DFT results

When a free-standing (0001) film of 7 cation layers cut from wurtzite (P63mc) GaN (2×2 cell, with 3 × (OH⁻ added on the positive face and H⁺ added on the negative face), doped with 1 In for Ga per 35 Å² cell, dopants in the middle layers) is calculated with r2SCAN+rVV10 (remark: not checked against measurements), the dopant-induced mean bond-vector change of cation layer 7 (layers counted from the polarization's positive face) is 0.00 Å.